Calculated properties

According to r2SCAN+SOC, a neutral Ge vacancy (10-fold site) in HfTi3Ge2Si6 in C2 (36-atom cell) has an average DOS within approximately ±0.4 eV of the Fermi level of 0.407 states/eV per atom.
According to mBEEF, BaPt4In in F-43m (remark: doubtful) has an average DOS within approximately ±0.4 eV of the Fermi level of 0.348 states/eV per atom.
At the optB88-vdW level, WTaSSe₃ in P6̄m2 shows an average DOS within approximately ±0.4 eV of the Fermi level of 0.406 states/eV per atom.
According to r²SCAN, the Ga_Pt defect in L12 Pt₃Co (1-in-24 replacement) has an average DOS within approximately ±0.4 eV of the Fermi level of 0.732 states/eV per atom, an electron spin polarization in an energy window around E_F of -21.82 % and a maximum atom-resolved spin moment of 2.286 Bohr magnetons.
According to r²SCAN, the Ag_Au defect in Sn₄AuPd₆Cu in P3̄m1 (1-in-4 replacement) has an average DOS within approximately ±0.4 eV of the Fermi level of 0.334 states/eV per atom.
According to r²SCAN, MoFeCo3 in P1 has an average DOS within approximately ±0.4 eV of the Fermi level of 0.845 states/eV per atom, an electron spin polarization in an energy window around E_F of -38.53 %, a Voigt–Reuss–Hill shear modulus of 57.15 GPa, a polycrystalline Young's modulus (Hill) of 156.5 GPa, a maximum atom-resolved spin moment of 2.864 Bohr magnetons and a Hill-averaged Poisson ratio of 0.370.
At the HSE level, the Mg_Ge defect in A15 V₃Ge (1-in-8 replacement) shows an average DOS within approximately ±0.4 eV of the Fermi level of 0.780 states/eV per atom.
According to r²SCAN, the In_Al defect in Al₂La₃O₇ in I4/mmm (1-in-8 replacement) has an average DOS within approximately ±0.4 eV of the Fermi level of 0.148 states/eV per atom.
At the GGA-PBEsol level, the neutral Snᵢ defect in SnZrScC in P6̄m2 (32-atom simulation cell) shows an average DOS within approximately ±0.4 eV of the Fermi level of 0.348 states/eV per atom.
According to N12, the Ag_Rh defect in RhNb in P4/mmm (1-in-16 replacement) has an average DOS within approximately ±0.4 eV of the Fermi level of 0.867 states/eV per atom.
According to GGA-PBEsol, CuCoPd₂Ti₈ in C2/m (remark: doubtful: it relaxed to a cell whose proportions differ from the given one's by over 8%) has an average DOS within approximately ±0.4 eV of the Fermi level of 0.822 states/eV per atom and an E_mix (ref. Ti₄PdCu and Ti₄PdCo, both Cmmm) of 5.937 meV per atom.
According to r²SCAN, the Mg_Sc defect in NiAs-type ScTe (Mg doping level: 5.56%) has an average DOS within approximately ±0.4 eV of the Fermi level of 0.729 states/eV per atom.
According to HSE12, the Al_In defect (site 2 of 3) in In₅Ag₂ in I4/mmm (1-in-25 replacement) has an average DOS within approximately ±0.4 eV of the Fermi level of 0.336 states/eV per atom.
At the LDA level, a neutral Ni vacancy (5-fold site) in Ca2Ni3GaGe4 in P-4m2 (30-atom cell) shows an average DOS within approximately ±0.4 eV of the Fermi level of 0.458 states/eV per atom.
At the MGGAC level, the neutral Y_Au defect in AlAgAuY in F4̄3m (32-atom simulation cell) shows an average DOS within approximately ±0.4 eV of the Fermi level of 0.356 states/eV per atom.
According to HSE, the C_N defect (site 1 of 3) in Zr₆N₅ in C2/m (1-in-15 replacement) has an average DOS within approximately ±0.4 eV of the Fermi level of 0.286 states/eV per atom.